Computed values

C₁₄H₁₉BrO₄ (P2₁, No. 4); HSE06; calculated E_g (direct): 5.22 eV; calculated E_g (with SOC): 5.20 eV